DFT results

Task: estimate the PBEsol ΔSCF on HSE06 geometries result for a Hf atom (bonded to 6 O at 1.92 to 2.24 Å; 2.4 Å from the defect's centre; 2.3 Å into the amorphous HfO2 from the SiO2/HfO2 interface nearest the channel's upper face) at an O vacancy (charge +2; 1.1 Å into the amorphous HfO2 from the SiO2/HfO2 interface nearest the channel's upper face) in a stack of HfO2/SiO2 on Si(001) (remark: atoms' shifts narrowly missed their lab check; one small model of the interface; includes a wider rearrangement of the stack; a final state kept from drawing electrons into an empty level; the frozen core made Hf's shifts 21% too large in test molecules).
Answer: Hf 4f BE shift (reference: mean peak position inside the amorphous HfO2, defect absent) 0.23 eV, initial-state (IS) core-level shift ΔEIS of Hf 4f, with the mean binding energy inside the defect-free amorphous HfO2 taken as zero 0.16 eV and core-hole screening part of the hafnium 4f XPS peak shift from the mean position inside the defect-free amorphous HfO2 layer 0.07 eV

Q: What does r²SCAN ΔSCF on HSE06 geometries give for a Hf atom (bonded to 6 O at 2.02 to 2.81 Å; 3.1 Å from the defect's centre; 1.1 Å into the monoclinic HfO2 from the interface) at an O vacancy (charge -2; 3.4 Å into the monoclinic HfO2 from the interface) in a stack of monoclinic HfO2(001) film on an amorphous SiO2 substrate (remark: atoms' shifts narrowly missed their lab check; one small model of the interface; the frozen core made Hf's shifts 21% too large in test molecules)?
A: The Hf 4f core-level shift (CLS) referenced to the mean binding energy within the m-HfO2 in the absence of the defect is -1.47 eV.

Task: estimate the HSE06 ΔSCF on r²SCAN geometries result for Sn on Hf's site next to a vacancy of O in monoclinic HfO2 (space group P21/c) (charge -2, on the O site with 3 Hf at 2.04 to 2.14 Å, atom: Hf with 6 O at 2.05 to 2.27 Å, 2.0 Å from the defect) (remark: such values missed their lab check, which had only other elements; the frozen core may make Hf's shifts 10 to 20% too large).
Answer: Hf 4f XPS chemical shift relative to the defect-free host -0.86 eV